Formula, Space group, Functional, Result
WFeP₈, "P3̄1c, trigonal", DFT-r2SCAN, main component Vzz of the EFG tensor at W 2.26 ×10²¹ V/m²; η of the EFG at W 0.00; main component Vzz of the EFG tensor at Fe -1.18 ×10²¹ V/m²; η of the EFG at Fe 0.00
Ti₂PdCuGa₂, "P6̄m2, hexagonal", DFT-r2SCAN, "Ga 4s electron count per atom (filled states) 1.2; gallium 4s band centre (filled states only, Fermi level at zero) -7.00 eV; Ga 4p electron count per atom (filled states) 2.7; gallium 4p band centre (filled states only, Fermi level at zero) -3.00 eV"
SrYCuTe₃, "Cmcm, orthorhombic", DFT-HSE06, computed minimum direct band gap 1.52 eV; computed fundamental gap including spin–orbit effects 0.97 eV; computed SOC-corrected minimum direct gap 1.32 eV
Ag₄Au₃Zn, "Immm, orthorhombic", DFT-r2SCAN, L* (CIELAB colour) 95; a* (CIELAB colour) -3; CIELAB b* 17; chroma C* 17
La3RuAu2, Cmmm, DFT-r2SCAN, shear modulus 10.8 GPa; elastic modulus (E) 31.0 GPa; Poisson's ratio ν 0.43; crystal density 9.94 g/cm³; incompressibility K 73.2 GPa; elastic anisotropy index Aᵁ 3.0
SrAu₃Sb₂, "P1̄, triclinic", r2SCAN+rVV10, ⟨q_Bader⟩(Sr) 1.45 e; ⟨q_Bader⟩(Au) -0.53 e; ⟨q_Bader⟩(Sb) 0.07 e
Lu2Mo3O12, P-421m, DFT-r2SCAN, ⟨q_Bader⟩(Lu) 2.32 e; ⟨q_Bader⟩(Mo) 2.76 e; ⟨q_Bader⟩(O) -1.08 e
TiNb₃C₂As₂, "P3m1, trigonal", DFT-r2SCAN, main component Vzz of the EFG tensor at Ti 0.78 ×10²¹ V/m²; η of the EFG at Ti 0.00; magnitude of e²qQ/h at the Ti site 4.68 MHz; frequency of the uppermost Ti NQR line 1.00 MHz